First-principles data

| Formula | Space group | Case | Functional | Result |
|---|---|---|---|---|
| ordered Cd0.5Zn0.5S | I-42d, no. 122 | at T = 300 K | r²SCAN | κ_L along a 11 W m⁻¹ K⁻¹; κ_L,b 11 W m⁻¹ K⁻¹; lattice part of the thermal conductivity along c 9.6 W m⁻¹ K⁻¹ |
| Hf3GeO8 | P-43m, no. 215 | at T = 300 K | r²SCAN | ω at 50% κ_ph accumulation 63 cm^-1; ω at 90% κ_ph accumulation 258 cm^-1 |